transition-state theory on optB88-vdW//r2SCAN+rVV10 predicts that tricarbonyl(trimethylenemethane)ruthenium adsorbed on a full inhibitor layer of diethyl sulfide (bound by Et2S → C2H5S* + C2H5*; 2.5 per nm²) on clean ruthenium (0001) surface (lateral cell area 1.57 nm², under 10 Pa of gas) (remark: not checked against measurements; with estimated vibrations) has a log10 of the equilibrium fractional coverage by the intact molecule, ignoring reactions (250 °C) of -6.4.